Simulation summary

BaSrO2 (space group R-3m); G0W0 with the Bethe-Salpeter equation (from r2SCAN); calculated optical band gap (G0W0-BSE) 4.22 eV; lowest G₀W₀-BSE excitation energy at Q = 0 4.22 eV; calculated exciton binding energy included in the optical gap 0.41 eV
Fe₆AlGe (space group P4/mmm, #123); r2SCAN meta-GGA; energy relative to competing phases 32 meV atom⁻¹; E_coh 4.53 eV/atom; density of states at the Fermi level 0.56 per eV per atom
Cu₁₀Hg₃Zn₂Sn₅S₂₀ (space group C2, #5), neutral Zn vacancy; r2SCAN meta-GGA; total magnetic moment change ΔM upon vacancy formation 0.00 Bohr magnetons
CuSn₁₂Si₁₆P₃ (space group P1, #1); r2SCAN meta-GGA; modulus of rigidity (G) 43 GPa; tensile modulus 106 GPa
sodium metaniobate (space group R3c, #161); r2SCAN meta-GGA; bulk elastic modulus 119 GPa; vs experimental value: NaNbO3 (Pbcm): bulk modulus = 157.5 GPa (298 K)
Ti₂MoCu (space group Fm3̄m, #225); r2SCAN meta-GGA; enthalpy of formation -0.11 eV/atom
niobium indium carbide MAX phase (space group P6₃/mmc, #194); r2SCAN meta-GGA; modulus of rigidity (G) 104 GPa; tensile modulus 260 GPa
Hf₃GeN₂ (space group P6₃/mmc, #194); r2SCAN meta-GGA; surface energy γ of the lowest-energy face in its most stable termination at the nitrogen-rich limit 1.56 J m-2
BiAlTeO₆ (space group P312, #149); r2SCAN meta-GGA; net magnetic moment μ 0.00 Bohr magnetons per atom
KBa₇W₈O₃₂ (space group I4̄, #82); r2SCAN meta-GGA; V/N 16.8 Å^3/atom
Sr₅Au₂O₈ (space group I4/mmm, #139); r2SCAN meta-GGA; net magnetic moment μ 0.00 Bohr magnetons per atom
FeAlO₃ (space group R3̄, #148); r2SCAN+U; net magnetic moment μ 0.00 Bohr magnetons per atom; vs experimental value: FeAlO3 (orthorhombic, Pna21): saturation moment per atom = 0.08 μB (powder, approximate, spontaneous magnetization per Fe)
Ag8Al7WO16 (space group P-3m1); r2SCAN meta-GGA; ρ 6.77 g/cm3; energy relative to competing phases 174 meV atom⁻¹; E_coh 5.17 eV/atom; density of states at the Fermi level 0.14 per eV per atom
Zn₃Ta₂O₈ (space group C2/c, #15); r2SCAN meta-GGA; enthalpy of formation -2.44 eV/atom
UPtSi (space group C2/m, #12); r2SCAN meta-GGA; V/N 19.2 Å^3/atom
Ti₃MoIr₂(101̄3) (space group P3̄m1, #164); r2SCAN meta-GGA; E_surf 2.89 J m-2